Q: What does r2SCAN+U+rVV10 give for monoclinic strontium manganese oxide (SrMn2O4) (No. 11)?
A: The maximum local magnetic moment is 3.30 μ_B, the magnetization is 0.00 T and the min(E_non-FM) − E_FM is -55 meV per magnetic atom.

Q: What does r2SCAN+rVV10 give for trigonal Os2SbO6 (No. 162)?
A: The maximum local magnetic moment is 0.88 μ_B, the magnetization is 0.00 T, the spin polarization ratio at the Fermi energy (absolute value) is 0.0 % and the min(E_non-FM) − E_FM is -11 meV per magnetic atom.